Computed values

Formula, Case, Method, Remark, (+2/+1) charge transition level above the Si VBM [eV]
V_O near an interface of HfO2/SiO2/Si(110), "interface 1: SiO2 on upper Si(110) face, distance into amorphous SiO2: 1.2 Å, nearest neighbors of site: 2 Si", TASK, one site in one model; one charge is only metastable; not converged with the cell's size; the same calculation in HSE06 missed its lab check, -0.10